Relaxed structures from a DFT study of these cases:
- interstitial Cl in HfN (Fm-3m); Cl takes a site of N and pushes that atom out
- a neutral Hf vacancy in HfN (Fm-3m)
- Cl trapped at a vacancy of Hf in HfN (Fm-3m)
- a neutral N vacancy in HfN (Fm-3m)
- Cl trapped at a vacancy of N in HfN (Fm-3m)
- Cl migration by the interstitial mechanism in HfN (Fm-3m); at rest Cl takes a site of N and pushes that atom out

They can include metastable forms, forms that only their symmetry keeps from distorting, and reference structures, such as a clean host or a free molecule. Many lattices were held, and may come from another functional. Learned potentials proposed many of the starting structures, and made any amorphous part.

A supercell (1 Cl, 64 Hf and 64 N atoms), relaxed in r2SCAN:
129
Lattice="0 9.0231 9.0231 9.0231 0 9.0231 9.0231 9.0231 0" pbc="T T T"
N 4.524 4.482 2.255
Hf 6.78 4.531 2.254
Hf 4.519 6.773 2.256
N 6.76 6.772 2.254
Hf 9.002 6.754 2.259
Hf 6.756 9.014 2.262
N 9.051 9.009 2.259
Cl 2.021 2.488 2.488
N 4.524 2.254 4.484
Hf 6.78 2.253 4.532
Hf 0.005 4.498 4.499
N 2.253 4.523 4.524
Hf 4.493 4.513 4.514
N 6.765 4.511 4.513
Hf 9.021 4.514 4.515
N 4.516 6.776 4.513
Hf 6.773 6.764 4.52
N 9.022 6.773 4.51
Hf 11.282 6.753 4.532
N 6.758 9.009 4.511
Hf 9.017 9.044 4.515
N 11.276 9.005 4.482
N 9.013 11.282 4.528
Hf 13.532 9.023 4.556
Hf 11.31 11.244 4.815
Hf 4.519 2.255 6.774
N 6.76 2.253 6.773
Hf 9.002 2.258 6.755
N 4.516 4.512 6.777
Hf 6.773 4.519 6.765
N 9.022 4.509 6.774
Hf 11.282 4.531 6.754
N 2.25 6.755 6.756
Hf 4.52 6.761 6.762
N 6.767 6.765 6.766
Hf 9.015 6.759 6.76
N 11.278 6.773 6.774
Hf 13.541 6.774 6.775
N 4.517 9.016 6.771
Hf 6.773 9.02 6.76
N 9.021 9.014 6.775
Hf 11.278 9.017 6.78
N 13.542 9.017 6.798
Hf 15.784 9.014 6.771
N 6.779 11.284 6.755
Hf 9.024 11.276 6.788
N 9.027 13.53 6.768
Hf 11.276 13.536 6.781
N 11.28 11.282 6.917
N 2.064 8.837 8.838
N 4.705 11.468 8.831
Hf 6.756 2.261 9.015
N 9.051 2.258 9.01
N 6.758 4.511 9.01
Hf 9.017 4.514 9.045
N 11.276 4.482 9.007
Hf 13.532 4.556 9.024
N 4.518 6.77 9.017
Hf 6.773 6.759 9.021
N 9.021 6.774 9.015
Hf 11.278 6.779 9.018
N 13.542 6.797 9.018
Hf 15.784 6.77 9.015
Hf 4.505 9.024 9.025
N 6.754 9.019 9.02
Hf 9.032 9.025 9.025
N 11.287 9.039 9.04
Hf 13.534 9.025 9.026
N 15.758 9.017 9.018
Hf 17.997 9.027 9.028
Hf 6.812 11.279 9
N 9.031 11.28 9.043
Hf 11.256 11.293 9.031
N 13.517 11.274 9.035
N 6.782 13.549 9.017
Hf 9.028 13.526 9.025
N 11.283 13.529 9.044
Hf 13.539 13.52 9.026
N 9.012 15.775 9.017
Hf 11.282 15.753 9.004
N 3.367 10.18 10.18
Hf 11.311 4.815 11.245
Hf 17.738 11.243 11.244
N 9.013 4.526 11.284
N 6.779 6.754 11.285
Hf 9.024 6.787 11.277
N 11.28 6.916 11.283
Hf 6.812 8.999 11.28
N 9.031 9.042 11.281
Hf 11.256 9.03 11.294
N 13.517 9.034 11.275
Hf 4.654 11.27 11.271
N 6.793 11.273 11.274
Hf 9.017 11.293 11.294
N 11.274 11.284 11.285
Hf 13.529 11.298 11.299
N 15.642 11.275 11.276
N 9.022 13.537 11.279
Hf 11.264 13.534 11.296
N 13.515 13.53 11.275
Hf 15.773 13.535 11.273
Hf 13.55 15.747 11.276
N 11.279 15.758 11.278
Hf 11.294 17.906 11.258
N 4.705 8.83 11.469
N 9.027 6.767 13.531
Hf 11.276 6.78 13.537
N 6.782 9.016 13.55
Hf 9.028 9.024 13.527
N 11.283 9.043 13.53
Hf 13.539 9.025 13.521
N 9.022 11.277 13.538
Hf 11.264 11.296 13.535
N 13.515 11.274 13.53
Hf 15.773 11.272 13.536
N 11.27 13.534 13.535
Hf 13.531 13.525 13.526
N 15.789 13.53 13.531
N 13.541 15.778 13.546
Hf 15.799 15.782 13.544
Hf 13.55 11.275 15.748
N 9.012 9.016 15.776
Hf 11.282 9.003 15.754
N 11.279 11.277 15.76
N 13.541 13.546 15.779
Hf 15.799 13.543 15.783
N 15.785 15.793 15.794
Hf 18.03 15.781 15.782
Hf 11.293 11.258 17.907

A supercell (1 Cl, 64 Hf and 64 N atoms), relaxed in r2SCAN:
129
Lattice="0 9.0231 9.0231 9.0231 0 9.0231 9.0231 9.0231 0" pbc="T T T"
N 2.045 2.044 2.044
N 4.729 4.73 2.032
N 6.783 6.783 2.248
N 9.007 9.006 2.249
Cl 3.395 3.397 3.395
N 6.811 4.511 4.511
N 4.511 6.811 4.511
Hf 6.796 6.796 4.515
N 9.037 6.752 4.507
N 6.752 9.037 4.507
Hf 8.993 8.992 4.517
N 11.273 8.974 4.515
N 8.975 11.273 4.515
N 4.729 2.032 4.728
N 2.032 4.73 4.729
Hf 4.695 4.696 4.695
Hf 11.106 11.105 4.672
N 11.272 6.75 6.75
N 6.783 2.248 6.782
N 4.511 4.511 6.81
Hf 6.796 4.516 6.796
N 9.037 4.507 6.751
N 2.248 6.783 6.783
Hf 4.516 6.796 6.796
N 6.784 6.784 6.784
Hf 9.021 6.769 6.768
N 4.507 9.037 6.751
Hf 6.769 9.021 6.768
N 9.008 9.008 6.778
Hf 11.275 8.993 6.791
N 13.54 9.005 6.784
N 6.751 11.272 6.75
Hf 8.993 11.275 6.791
N 11.272 11.273 6.804
Hf 13.544 11.262 6.81
N 9.005 13.54 6.783
Hf 11.262 13.544 6.81
N 9.007 2.249 9.006
N 6.752 4.507 9.037
Hf 8.993 4.518 8.992
N 11.273 4.516 8.974
N 4.507 6.752 9.037
Hf 6.769 6.769 9.021
N 9.008 6.779 9.007
Hf 11.275 6.792 8.992
N 13.54 6.784 9.004
N 2.249 9.006 9.006
Hf 4.518 8.992 8.992
N 6.779 9.008 9.007
Hf 9.018 9.018 9.017
N 11.28 9.034 9.033
Hf 13.539 9.033 9.033
N 15.783 9.027 9.026
N 4.516 11.273 8.975
Hf 6.791 11.275 8.992
N 9.034 11.28 9.033
Hf 11.278 11.278 9.024
N 13.535 11.28 9.045
Hf 15.781 11.273 9.027
N 6.784 13.54 9.004
Hf 9.033 13.539 9.033
N 11.28 13.535 9.045
Hf 13.531 13.531 9.025
N 9.027 15.783 9.026
Hf 11.273 15.781 9.027
Hf 11.106 4.674 11.105
Hf 4.671 11.105 11.106
N 8.975 4.516 11.272
N 6.75 6.75 11.271
Hf 8.993 6.792 11.274
N 11.272 6.806 11.272
Hf 13.544 6.811 11.262
N 4.516 8.974 11.272
Hf 6.791 8.993 11.274
N 9.034 9.034 11.279
Hf 11.278 9.025 11.277
N 13.535 9.046 11.28
Hf 15.781 9.028 11.273
N 6.804 11.272 11.272
Hf 9.024 11.278 11.277
N 11.283 11.283 11.282
Hf 13.536 11.273 11.273
N 15.769 11.281 11.28
Hf 18.005 11.269 11.268
Hf 6.811 13.544 11.262
N 9.045 13.535 11.28
Hf 11.273 13.536 11.273
N 13.527 13.526 11.28
Hf 15.779 13.538 11.276
Hf 9.028 15.781 11.273
N 11.281 15.768 11.28
Hf 13.538 15.779 11.276
Hf 11.269 18.003 11.268
N 9.005 6.784 13.54
Hf 11.262 6.811 13.543
N 6.784 9.005 13.54
Hf 9.033 9.034 13.538
N 11.28 9.046 13.534
Hf 13.531 9.026 13.531
Hf 6.811 11.262 13.543
N 9.045 11.28 13.534
Hf 11.273 11.273 13.535
N 13.527 11.281 13.526
Hf 15.779 11.276 13.537
Hf 9.026 13.531 13.53
N 11.28 13.526 13.526
Hf 13.535 13.535 13.535
N 15.769 13.529 13.529
Hf 17.998 13.545 13.544
Hf 11.276 15.779 13.537
N 13.529 15.769 13.529
Hf 15.781 15.781 13.531
Hf 13.544 17.997 13.544
N 9.027 9.027 15.783
Hf 11.273 9.028 15.781
Hf 9.028 11.273 15.781
N 11.281 11.281 15.768
Hf 13.538 11.276 15.778
Hf 11.276 13.538 15.778
N 13.529 13.529 15.769
Hf 15.781 13.531 15.78
Hf 13.531 15.781 15.78
N 15.785 15.785 15.785
Hf 18.035 15.799 15.798
Hf 15.799 18.035 15.798
Hf 11.269 11.269 18.004
Hf 13.544 13.545 17.997
Hf 15.799 15.799 18.034
Hf 18.031 18.031 18.031

A supercell (1 Cl, 63 Hf and 64 N atoms), relaxed in r2SCAN:
128
Lattice="0 9.0231 9.0231 9.0231 0 9.0231 9.0231 9.0231 0" pbc="T T T"
Hf 0.015 2.225 2.225
N 4.513 4.518 2.25
N 6.77 6.773 2.247
N 2.261 2.256 2.257
Hf 4.51 2.254 2.254
N 9.079 9.022 2.518
N 4.513 2.25 4.519
Hf 0.003 4.51 4.511
N 2.252 4.512 4.512
Hf 4.508 4.51 4.51
N 6.774 4.512 4.512
N 4.515 6.774 4.505
Hf 6.772 6.78 4.503
N 9.021 6.765 4.5
Hf 11.276 6.77 4.52
N 6.767 9.02 4.466
N 11.287 9.022 4.505
Hf 13.536 9.021 4.516
Hf 6.772 11.264 4.51
N 9.021 11.281 4.496
Hf 11.273 11.274 4.516
Hf 9.029 9.027 4.614
N 6.77 2.247 6.773
N 4.514 4.505 6.774
Hf 6.772 4.502 6.78
N 9.021 4.5 6.766
Hf 11.276 4.519 6.771
Hf 0.015 6.799 6.799
N 2.261 6.764 6.764
Hf 4.506 6.767 6.767
N 6.759 6.767 6.767
Hf 9.018 6.759 6.76
N 11.274 6.767 6.767
Hf 13.529 6.786 6.787
Hf 2.216 9.023 6.807
N 4.492 9.02 6.767
Hf 6.743 9.03 6.766
N 8.987 9.02 6.816
Hf 11.242 9.021 6.769
N 13.536 9.023 6.75
Hf 4.513 11.277 6.768
N 6.761 11.283 6.765
Hf 9.011 11.284 6.759
N 11.271 11.278 6.764
Hf 13.529 11.26 6.786
Hf 6.769 13.538 6.782
N 9.024 13.549 6.764
Hf 11.277 13.527 6.771
Hf 15.906 9.024 6.895
N 9.078 2.516 9.022
N 6.767 4.466 9.02
N 11.286 4.504 9.023
Hf 13.536 4.516 9.022
Hf 9.029 4.613 9.027
Hf 2.216 6.806 9.023
N 4.492 6.767 9.02
Hf 6.743 6.765 9.03
N 8.987 6.815 9.02
Hf 11.242 6.769 9.021
N 13.536 6.75 9.023
Hf 15.906 6.895 9.023
N 2.384 9.022 9.023
Hf 4.566 9.025 9.025
N 6.772 9.02 9.02
Hf 8.983 9.023 9.024
N 11.133 9.024 9.024
Hf 13.298 9.02 9.021
N 15.265 9.024 9.022
Cl 17.589 9.02 9.025
Hf 2.214 11.234 9.022
N 8.99 11.228 9.027
Hf 15.901 11.154 9.023
N 4.485 11.281 9.022
Hf 6.741 11.277 9.019
Hf 11.246 11.279 9.018
N 13.535 11.291 9.025
Hf 9.024 13.431 9.018
N 11.282 13.538 9.024
Hf 13.532 13.527 9.024
N 6.766 13.582 9.026
N 9.078 15.528 9.023
Hf 2.214 9.022 11.235
N 8.99 9.027 11.229
Hf 15.903 9.023 11.153
Hf 9.037 15.82 11.249
Hf 6.772 4.51 11.264
N 9.021 4.496 11.281
Hf 11.273 4.516 11.274
Hf 4.513 6.768 11.278
N 6.761 6.764 11.283
Hf 9.011 6.759 11.285
N 11.271 6.764 11.278
Hf 13.529 6.786 11.26
N 4.485 9.022 11.281
Hf 6.742 9.019 11.278
Hf 11.246 9.018 11.28
N 13.535 9.024 11.291
N 6.758 11.278 11.278
Hf 9.004 11.286 11.287
N 11.267 11.277 11.278
Hf 13.533 11.258 11.259
N 15.795 11.273 11.273
Hf 6.771 13.538 11.266
N 9.025 13.544 11.279
Hf 11.276 13.53 11.275
N 13.535 13.525 11.274
N 11.285 15.788 11.282
Hf 9.024 9.017 13.432
Hf 6.769 6.781 13.538
N 9.024 6.764 13.549
Hf 11.277 6.771 13.527
N 11.282 9.023 13.539
Hf 13.532 9.023 13.527
Hf 6.771 11.266 13.538
N 9.025 11.278 13.544
Hf 11.276 11.274 13.531
N 13.535 11.273 13.525
Hf 9.025 13.534 13.534
N 11.273 13.534 13.534
Hf 13.535 13.535 13.535
N 15.795 13.534 13.534
N 13.534 15.793 13.541
N 6.766 9.025 13.583
N 9.078 9.023 15.53
Hf 9.037 11.249 15.82
N 11.285 11.281 15.788
N 13.534 13.541 15.793
N 15.796 15.796 15.796

A supercell (1 Cl, 63 Hf and 64 N atoms), relaxed in r2SCAN:
128
Lattice="0 9.0231 9.0231 9.0231 0 9.0231 9.0231 9.0231 0" pbc="T T T"
Hf 4.51 4.511 0.004
Hf 6.875 6.877 0.024
N 4.512 4.513 2.249
N 2.25 2.251 2.251
N 6.769 6.771 2.258
N 9.028 9.029 2.411
Hf 4.51 0.004 4.511
N 4.512 2.249 4.513
Hf 0.003 4.511 4.511
N 2.248 4.513 4.513
Hf 4.503 4.504 4.504
N 6.772 4.511 4.511
N 4.509 6.773 4.511
Hf 6.771 6.773 4.5
N 9.02 6.768 4.495
Hf 11.277 6.769 4.518
N 6.766 9.022 4.495
N 11.279 9.021 4.489
Hf 6.768 11.278 4.517
N 9.019 11.281 4.489
Hf 11.272 11.273 4.509
Hf 9.028 9.029 4.577
N 6.769 2.258 6.77
N 4.509 4.511 6.773
Hf 6.771 4.5 6.772
N 9.02 4.495 6.767
Hf 11.277 4.517 6.769
N 2.256 6.771 6.771
Hf 4.499 6.773 6.773
N 6.764 6.766 6.766
Hf 9.03 6.751 6.751
N 11.283 6.765 6.765
Hf 13.543 6.784 6.784
N 4.494 9.022 6.767
Hf 6.75 9.031 6.751
N 9.003 9.004 6.787
Hf 11.263 9.015 6.751
N 13.568 9.027 6.763
Hf 4.516 11.278 6.769
N 6.763 11.284 6.765
Hf 9.014 11.264 6.751
N 11.274 11.275 6.756
Hf 13.531 11.267 6.773
Hf 6.783 13.545 6.784
Hf 11.265 13.532 6.773
N 9.026 13.569 6.763
Hf 6.876 0.024 6.877
Hf 0.023 6.877 6.877
N 9.028 2.411 9.029
N 6.766 4.495 9.021
N 11.279 4.489 9.02
Hf 9.028 4.578 9.029
N 4.494 6.767 9.021
Hf 6.75 6.751 9.031
N 9.003 6.788 9.005
Hf 11.263 6.751 9.015
N 13.568 6.764 9.027
N 2.41 9.029 9.029
Hf 4.576 9.029 9.029
N 6.786 9.004 9.005
Hf 9.005 9.006 9.006
N 11.187 9.008 9.008
Hf 13.373 9.02 9.02
N 9.007 11.188 9.008
Hf 15.821 11.246 9.031
N 4.488 11.281 9.021
Hf 6.75 11.264 9.015
Hf 11.265 11.266 9.006
N 13.522 11.289 9.025
Hf 9.019 13.375 9.02
N 11.288 13.524 9.025
Hf 13.53 13.532 9.027
N 6.762 13.569 9.027
Hf 11.244 15.823 9.032
N 15.393 9.1 9.099
N 9.099 15.394 9.1
N 9.007 9.008 11.189
Hf 15.822 9.031 11.245
Hf 18.041 11.233 11.232
Hf 9.03 15.823 11.245
Hf 11.231 18.042 11.232
Hf 6.768 4.517 11.278
N 9.019 4.49 11.281
Hf 11.272 4.509 11.273
Hf 4.516 6.769 11.278
N 6.763 6.765 11.284
Hf 9.014 6.751 11.265
N 11.274 6.756 11.275
Hf 13.531 6.773 11.266
N 4.488 9.021 11.281
Hf 6.75 9.015 11.264
Hf 11.265 9.006 11.266
N 13.522 9.025 11.289
Hf 4.507 11.273 11.273
N 6.755 11.275 11.275
Hf 9.005 11.266 11.266
N 11.268 11.269 11.269
Hf 13.525 11.275 11.275
N 15.781 11.284 11.284
Hf 6.772 13.532 11.266
N 9.024 13.523 11.289
Hf 11.273 13.526 11.275
N 13.531 13.532 11.275
N 11.283 15.782 11.284
Hf 9.019 9.02 13.376
Hf 6.783 6.784 13.544
Hf 11.265 6.773 13.532
N 11.288 9.025 13.523
Hf 13.53 9.027 13.531
Hf 6.772 11.266 13.532
N 9.024 11.289 13.523
Hf 11.273 11.275 13.526
N 13.531 11.275 13.532
Hf 9.025 13.532 13.531
N 11.274 13.532 13.532
Hf 13.536 13.537 13.537
N 15.796 13.54 13.54
N 13.539 15.798 13.54
N 9.026 6.763 13.569
N 6.762 9.027 13.569
N 9.098 9.1 15.395
Hf 11.244 9.031 15.823
Hf 9.03 11.246 15.823
N 11.283 11.284 15.782
N 13.539 13.54 15.798
N 15.814 15.815 15.815
Cl 17.731 17.732 17.733
Hf 11.231 11.232 18.042

A supercell (1 Cl, 64 Hf and 63 N atoms), relaxed in r2SCAN:
128
Lattice="0 9.0231 9.0231 9.0231 0 9.0231 9.0231 9.0231 0" pbc="T T T"
Hf 0.002 0.002 0.002
Hf 4.51 4.51 0.004
Cl 2.255 2.255 2.256
N 4.511 4.511 2.254
Hf 6.766 4.524 2.253
Hf 4.524 6.766 2.252
N 6.767 6.766 2.256
Hf 9.009 6.767 2.259
Hf 6.767 9.009 2.259
N 9.022 9.022 2.256
Hf 4.51 0.004 4.51
N 4.512 2.254 4.512
Hf 6.766 2.252 4.524
Hf 0.003 4.51 4.51
N 2.254 4.512 4.511
Hf 4.509 4.508 4.509
N 6.775 4.513 4.513
Hf 2.252 6.766 4.525
N 4.512 6.775 4.513
Hf 6.768 6.769 4.518
N 9.02 6.763 4.514
Hf 11.276 6.758 4.523
N 6.763 9.02 4.514
Hf 9.024 9.024 4.508
N 11.278 9.021 4.514
Hf 6.758 11.276 4.523
N 9.021 11.278 4.513
Hf 11.283 11.284 4.735
Hf 4.524 2.253 6.767
N 6.767 2.255 6.767
Hf 9.009 2.258 6.768
Hf 2.252 4.524 6.767
N 4.513 4.513 6.775
Hf 6.769 4.518 6.769
N 9.02 4.514 6.763
Hf 11.276 4.523 6.758
N 2.255 6.767 6.767
Hf 4.518 6.768 6.769
N 6.767 6.767 6.768
Hf 9.017 6.764 6.765
N 11.278 6.767 6.767
Hf 13.54 6.77 6.77
Hf 2.258 9.01 6.768
N 4.514 9.02 6.763
Hf 6.764 9.017 6.764
N 9.021 9.021 6.769
Hf 11.281 9.011 6.776
N 13.537 9.02 6.771
Hf 4.523 11.276 6.758
N 6.767 11.278 6.768
Hf 9.011 11.281 6.776
Hf 6.769 13.54 6.77
N 9.02 13.537 6.771
N 11.28 11.279 6.853
Hf 6.767 2.258 9.009
N 9.022 2.257 9.023
N 6.763 4.514 9.02
Hf 9.024 4.508 9.024
N 11.279 4.513 9.021
Hf 2.258 6.767 9.009
N 4.514 6.763 9.02
Hf 6.764 6.764 9.017
N 9.021 6.769 9.021
Hf 11.281 6.776 9.012
N 13.537 6.771 9.02
N 2.256 9.021 9.023
Hf 4.508 9.024 9.024
N 6.769 9.02 9.021
Hf 9.027 9.027 9.027
N 11.281 9.027 9.027
Hf 13.531 9.023 9.024
N 15.782 9.021 9.022
N 4.513 11.278 9.02
Hf 6.775 11.281 9.012
N 9.027 11.281 9.027
Hf 11.274 11.274 9.012
N 13.53 11.278 9.027
N 6.771 13.537 9.02
Hf 9.023 13.531 9.024
N 11.278 13.53 9.027
Hf 13.533 13.533 9.025
N 9.021 15.782 9.022
Hf 6.758 4.523 11.277
N 9.02 4.513 11.279
Hf 11.283 4.734 11.284
Hf 4.523 6.758 11.277
N 6.767 6.767 11.279
Hf 9.011 6.775 11.281
N 11.28 6.852 11.28
N 4.513 9.02 11.279
Hf 6.776 9.011 11.281
N 9.027 9.027 11.282
Hf 11.274 9.011 11.274
N 13.53 9.027 11.279
Hf 4.735 11.284 11.284
N 6.853 11.28 11.28
Hf 9.011 11.274 11.274
N 11.278 11.278 11.279
Hf 13.545 11.283 11.284
N 15.704 11.277 11.277
Hf 17.822 11.273 11.273
N 9.027 13.53 11.279
Hf 11.283 13.545 11.284
N 13.53 13.53 11.276
N 11.277 15.704 11.277
Hf 11.273 17.822 11.274
Hf 6.769 6.769 13.54
N 9.02 6.771 13.537
N 6.771 9.02 13.537
Hf 9.023 9.023 13.532
N 11.278 9.027 13.53
Hf 13.533 9.025 13.534
N 9.027 11.278 13.53
Hf 11.283 11.283 13.546
N 13.53 11.275 13.53
Hf 9.025 13.533 13.534
N 11.275 13.53 13.53
Hf 13.53 13.53 13.53
N 15.788 13.536 13.536
N 13.536 15.788 13.537
N 11.277 11.278 15.705
N 9.021 9.021 15.782
N 13.536 13.536 15.789
N 15.789 15.789 15.79
Hf 18.039 15.788 15.789
Hf 15.788 18.039 15.789
Hf 11.273 11.273 17.823
Hf 15.788 15.788 18.039
